DFT results

With PBEsol, we obtain for orthorhombic TiNiSi (Pnma) (+1.5% biaxial strain in the (001) plane) a longest distance from Si to its first shell of neighbours of 2.638 Å and a strain normal to the (001) plane of -1.012 %.
Calculations on tetragonal O₆Pb₂RuTi (No. 87) (+1.6% uniaxial strain along [001], other dimensions held) with r2SCAN yield a density of states within about 0.2 eV of the Fermi level of 0.247 states/eV per atom, a spin polarisation near the Fermi level of -100 %, a largest spin moment on one atom of 1.114 μB, an energy relative to the unstrained cell of 2.855 meV/atom and a uniaxial stress, positive in tension of 4.595 GPa.